Computed values

The etch step H2O2(g) → H2O (near the surface, with no covalent bond to it) + O (on the site's own Si and its neighbour H), with the surface's Si-H (the named bond) parted (the first reaction of H2O2 near the Si-H end group's bond of (*Si)(*SiH)2SiH) on Si(110), with one H on each top Si atom (1.25 nm² cell) was studied in r2SCAN+rVV10, where its change in the cell's outward dipole (at the transition state, from the surface before the step) equals -0.11 e Å, its Hirshfeld charge of the reacting H atom (at the transition state) equals 0.00 e and its change in the cell's outward dipole (with the products adsorbed, from the surface before the step) equals 0.01 e Å.